DFT results

[HSE06] ZnSnAs1.5P0.5 [I-42d], random alloy: calculated Eg^SOC = 0.91 eV, calculated bowing parameter b of the energy gap = 0.08 eV